## indium gallium zinc oxide (P2/m), Ga-site vacancy neighboring an Al-on-Ga substitution (V_Ga–Al_Ga), Ga and Zn ordered in rows, charge -2, spin 1/2, about Cs symmetry, nucleus: Zn with 5 O at 1.99 to 2.08 Å, 2.08 Å from the atom with the most spin, mean of 2 alike
DD-PBE0 on HSE06 geometries results
remark: the isotropic part lacks core polarization
isotropic ⁶⁷Zn hyperfine coupling a: -9.59 MHz
axial ⁶⁷Zn hyperfine coupling b (A∥ = a + 2b): -0.46 MHz